Simulation summary

r2SCAN+rVV10 with HSE06 band edges run on CuAu(101) on CaZrO3(001) (orthorhombic perovskite structure) finished: ΦBn = 2.08 eV